| Formula | Method | Stretched Ti-N bond length in the TS geometry (bond breaking) [Å] | Magnitude of the imaginary vibrational wavenumber at the saddle point, slab kept rigid [1/cm] | net Bader charge of the adsorbate at the transition state [e] | Zero-point energy correction to the forward activation energy [eV] |
|---|---|---|---|---|---|
| Ti(NH2)I2* fragmentation step giving TiI2* + NH2* on a TiN(100) slab with an N/Ti mixed termination | rev-vdW-DF2 | 3.05 | 90 | -0.53 | -0.01 |